Simulation summary

According to TASK, a missing Si atom near the SiO$_2$/4H-SiC(11$\bar{2}$0) interface (5.3 Å inside the 4H-SiC as measured from interface 1, site with 4 bonds to C) (remark: one site in one model; a metastable level in HSE06; the defect moves or rebonds away from this site; the same calculation in HSE06 missed its lab check) has a transition level above valence band of 4H-SiC (+1/0) of 1.79 eV and a transition level above valence band of 4H-SiC (0/-1) of 0.88 eV.
At the DFT-HSE06 level, C at an interstitial site near the interface between (0001)-oriented 4H-SiC and its Al$_2$O$_3$ overlayer (a-Al$_2$O$_3$ on 4H-SiC(000$\bar{1}$), C face, interface 2, 4.0 Å into the Al$_2$O$_3$, neighbours 1 Al, 2 O at q = +2, 5 Al at q = -4) (remark: one site in one model; a metastable level; not converged with the cell's size; this method missed its lab check) shows a transition level above valence band of 4H-SiC (+2/+1) of 1.09 eV, a transition level below conduction band of 4H-SiC (+2/+1) of 2.05 eV, a transition level above valence band of amorphous Al2O3 (+2/+1) of 3.17 eV and a transition level below conduction band of amorphous Al2O3 (+2/+1) of 2.27 eV.